Computed values

Q: What does HISS give for a near-interface Ge vacancy in SiO2/Si0.5Ge0.5(001) (Si0.5Ge0.5 pseudomorphic to Si) (depth in Si0.5Ge0.5 = 6.2 Å relative to interface 2, first-shell neighbours 2×Ge, 2×Si) (remark: one site in one model; one charge is only metastable; not converged with the cell's size; the same calculation in HSE06 missed its lab check)?
A: The transition level above valence band of Si0.5Ge0.5 (+1/0) is -0.05 eV.

Task: estimate the TASK result for a missing silicon atom near the interface of pseudomorphic Si0.5Ge0.5 on Si(001) (7.5 Å on the Si side of interface 1, site bonded to 4 Si atoms) (remark: one site in one model; one charge is only metastable; the same calculation in HSE06 missed its lab check).
Answer: transition level above valence band of Si0.5Ge0.5 (+2/+1) -0.49 eV and transition level above valence band of Si0.5Ge0.5 (+1/0) -0.48 eV